KNbO3 [P4mm], +2.4% uniaxial strain along [100], other dimensions held by GW (G0W0@LDA) -> computed direct gap E$_g$,dir 3.616 eV